Crystal, Method, Remark, Result
a-SiO1.71N0.19–GaSb interface, r2SCAN, a learned potential made the glass; this method failed its lab check, dielectric film density 2.292 g/cc; ion-clamped dielectric constant of the insulator 2.270
Ir(001) on top of wurtzite-structured GaN(10−10), r²SCAN+rVV10, -, interface distance d_int 1.84 Å
WC-type MoP(10-10)/hexagonal CaTa4O11(10-12) interface, r²SCAN+rVV10, this method failed a lab check: work of separation, work per unit area to separate the interface into two free surfaces 0.77 J/m^2
BAs(110)–TaGe2 interface, r²SCAN with HSE06 band edges, this method failed a lab check: a barrier's change between two contacts on one III–V crystal; this method failed a lab check: a barrier's change between two nitrides or other such compounds on Si or Ge, Schottky barrier Φ_n 1.59 eV; Schottky barrier Φ_p 0.17 eV
orthorhombic perovskite SrRuO3(010)/cubic C(100) interface, r²SCAN+rVV10, -, shortest film–substrate distance 1.35 Å
Si/Si0.34375Ge0.65625 on Si0.5Ge0.5(001), HSE06 + spin-orbit coupling, -, conduction band step from Si to Si0.34375Ge0.65625 0.548 eV; valence band step from Si0.34375Ge0.65625 to Si -0.430 eV; theoretical bandgap of Si 0.793 eV; theoretical bandgap of Si0.34375Ge0.65625 0.911 eV
"Ga0.9375Al0.0625As–GaP0.75As0.25 heterointerface, strained to GaAs (001)", HSE06 + spin-orbit coupling, -, conduction band step from Ga0.9375Al0.0625As to GaP0.75As0.25 0.117 eV; valence band step from GaP0.75As0.25 to Ga0.9375Al0.0625As 0.159 eV; theoretical bandgap of Ga0.9375Al0.0625As 1.373 eV; theoretical bandgap of GaP0.75As0.25 1.650 eV
a-Nb0.6Y0.4O1.8N0.2–4H-SiC interface, r²SCAN with hybrid band edges, a learned potential made the glass, valence band step from Nb0.6Y0.4O1.8N0.2 to 4H-SiC 2.124 eV
NaCl-type TbTe(100)/hexagonal Na3As(0001) interface, r²SCAN+rVV10, -, shortest film–substrate distance 2.86 Å; interfacial dipole energy 1.63 eV
ScPd on Si(001), r2SCAN, -, areal energy density of the interface 0.24 J/m^2
Nb(110) on top of TiSi2(010) (C49 type), r²SCAN+rVV10, this method failed its lab check, reversible work per unit area to separate the interface into two free surfaces 4.02 J/m^2; work of adhesion W_ad (at most 2γ_metal) 4.02 J/m^2; angle of contact 52 degrees
α-W(110)/tetragonal AlInAs2(001) [zincblende (100)] interface, r²SCAN+rVV10, -, shortest film–substrate distance 2.51 Å; interfacial dipole energy 0.90 eV
amorphous Sr0.8Ta0.2O1.11N0.12 on Si, dielectric-dependent PBE0, a learned potential made the glass; this method failed its lab check, theoretical gate dielectric bandgap 4.563 eV
monolayer ZrS2 on Sn(100), r²SCAN+rVV10, -, energy per unit area to separate the interface into unrelaxed slabs 0.470 J/m^2; vertical distance between the monolayer and the surface 3.066 Å; contact work function 4.168 eV; change in vacuum level upon adsorption of the 2D material 1.115 eV
SiGe(110)–V3Ge interface, r2SCAN, -, areal energy density of the interface 0.78 J/m^2
"Ge0.0625Si0.9375–Ge0.375Si0.625 heterointerface, strained to Si0.75Ge0.25 (001)", HSE06 + spin-orbit coupling, -, conduction band step from Ge0.0625Si0.9375 to Ge0.375Si0.625 0.237 eV; valence band step from Ge0.375Si0.625 to Ge0.0625Si0.9375 -0.240 eV; theoretical bandgap of Ge0.0625Si0.9375 0.978 eV; theoretical bandgap of Ge0.375Si0.625 0.976 eV
rhombohedral SrSn2As2(0001)/cubic Laves phase NdPt2(111) interface, r²SCAN+rVV10, -, work per unit area to separate the interface into two free surfaces 1.56 J/m^2; shortest film–substrate distance 2.51 Å; Φ(SrSn2As2) − Φ(NdPt2) -0.31 eV
"GaSb–InSb0.0625As0.9375 heterointerface, strained to GaSb (110)", HSE06 + spin-orbit coupling, -, conduction band step from GaSb to InSb0.0625As0.9375 -0.909 eV; valence band step from InSb0.0625As0.9375 to GaSb 0.525 eV; theoretical bandgap of GaSb 0.593 eV; theoretical bandgap of InSb0.0625As0.9375 0.209 eV
"GaSb0.625As0.375–AlSb0.3125As0.6875 heterointerface, strained to InP (001)", HSE06 + spin-orbit coupling, -, conduction band step from GaSb0.625As0.375 to AlSb0.3125As0.6875 0.215 eV; valence band step from AlSb0.3125As0.6875 to GaSb0.625As0.375 0.660 eV; theoretical bandgap of GaSb0.625As0.375 0.648 eV; theoretical bandgap of AlSb0.3125As0.6875 1.523 eV
mullite-type Bi2Al4O9(010)/cubic AlP(110) heterojunction, r²SCAN+rVV10 with HSE06 band edges, -, valence band step from AlP to Bi2Al4O9 -1.41 eV; conduction band step from AlP to Bi2Al4O9 0.19 eV
cubic GaSb(110)/cubic TiCoSb(110) heterojunction, r²SCAN+rVV10 with HSE06 band edges, -, valence band step from TiCoSb to GaSb 0.31 eV; conduction band step from TiCoSb to GaSb -0.47 eV
InAlP2(001)–ErAs interface, r²SCAN with HSE06 band edges, this method failed a lab check: a barrier's change between two contacts on one III–V crystal; this method failed a lab check: a barrier's change between two nitrides or other such compounds on Si or Ge; 4f levels left out, Schottky barrier Φ_n 0.47 eV; Schottky barrier Φ_p 1.76 eV
foordite SnNb2O6(100)/orthorhombic Si2N2O(100) heterojunction, r²SCAN+rVV10 with HSE06 band edges, -, valence band step from Si2N2O to SnNb2O6 2.96 eV; conduction band step from Si2N2O to SnNb2O6 -1.21 eV
Sn in Cu at 650 K, r2SCAN, -, grain boundary segregation free energy -0.601 eV; E_seg at the most stable site -1.007 eV; volume misfit of the solute atom 10.581 Å3
trigonal GeO2(10-10)/fcc Pd(111) interface, r²SCAN+rVV10, this method missed its lab check, bulk static ε_r of the film material along the surface normal 6.02; bulk ε_∞ of the film material along the surface normal 2.99
orthorhombic YF3(010)/cubic Mg2Ge(110) heterojunction, r²SCAN+rVV10 with HSE06 band edges, -, valence band step from Mg2Ge to YF3 -7.40 eV; conduction band step from Mg2Ge to YF3 2.49 eV
cubic InSb(110)/zircon-type GdVO4(100) interface, r²SCAN+rVV10, -, work per unit area to separate the interface into two free surfaces 0.57 J/m^2; shortest film–substrate distance 2.34 Å; interfacial dipole energy 0.07 eV
tetragonal Ba2HfS4(001)/monoclinic HfZrO4(001) [ferroelectric hafnia (100)] interface, r²SCAN+rVV10, -, work per unit area to separate the interface into two free surfaces 1.01 J/m^2; shortest film–substrate distance 2.63 Å; interfacial dipole energy -1.64 eV
"β-Ga1.5Al0.5O3–β-Ga0.75Al1.25O3 heterointerface, strained to β-Al0.75Ga1.25O3 (001)", a dielectric-dependent hybrid + spin-orbit coupling, this method failed a lab check: barrier for holes, valence band step from β-Ga0.75Al1.25O3 to β-Ga1.5Al0.5O3 0.184 eV
"Si(110)–HfSi interface, with segregated P", r2SCAN, -, areal energy density of the interface 1.26 J/m^2
orthorhombic Sb2S3(100)/tetragonal BaSrTi2O6(100) [perovskite (110)] interface, r²SCAN+rVV10, -, work per unit area to separate the interface into two free surfaces 0.33 J/m^2; shortest film–substrate distance 2.66 Å; interfacial dipole energy -0.26 eV
crystalline AgRe on top of a-HfO2, r2SCAN, a learned potential made the glass; this method failed its lab check, gate electrode EWF 4.221 eV